Computed values

compound & space group & method & remark & highest optical phonon frequency at Γ [cm-1] \\
\hline
Pt1 Ti2 & I4/mmm & DFT-PBEsol & without LO-TO splitting & 327 \\
ordered LaAs$_{0.5}$Sb$_{0.5}$ & P6$_{3}$/mmc & MACE-MPA-0 (machine-learned potential) & without LO-TO splitting & 145 \\
ordered GaP$_{0.8}$Sb$_{0.2}$ & Cm & SevenNet-0 (machine-learned potential) & without LO-TO splitting & 340 \\
BaOsFeO6 & P312 & CHGNet 0.3.0 (machine-learned potential) & without LO-TO splitting & 637 \\
Al1 Zr4 & I4/m & MACE-MPA-0 (machine-learned potential) & without LO-TO splitting & 177 \\
Ni3Sn2Sb2 & Cm & MACE-MPA-0 (machine-learned potential) & without LO-TO splitting & 220 \\
Nb2CrRuN2 & P4mm & DFT-PBEsol & without LO-TO splitting & 607 \\
Cd2HgS2Se & Imm2 & PET-MAD-S 1.6 (machine-learned potential) & without LO-TO splitting & 268 \\
Fe2 Ni1 Pt1 & I-4m2 & DFT-PBEsol & without LO-TO splitting & 245 \\
ordered W$_{0.5}$Mo$_{0.5}$S$_{0.5}$Se$_{1.5}$ & P2/m & rVV10 & without LO-TO splitting & 379 \\
Ru3CoNiAl5 & P4mm & DFT-PBEsol & without LO-TO splitting & 389 \\
ordered Cd$_{0.6}$Zn$_{0.4}$S$_{0.6}$Te$_{0.4}$ & I-4m2 & DFT-PBEsol & without LO-TO splitting & 279 \\
SnZnS2 & Cm & rVV10 & doubtful: it relaxed to a cell whose proportions differ from the given one's by over 8%; without LO-TO splitting & 290 \\
Pt2Au3Ag2 & C2/m & MACE-MPA-0 (machine-learned potential) & without LO-TO splitting & 148 \\
Y3NiZn2Al3 & P-62m & DFT-PBEsol & without LO-TO splitting & 306 \\
Al1 N1 O1 Zn1 & Pca2$_{1}$ & MACE-MPA-0 (machine-learned potential) & without LO-TO splitting & 719 \\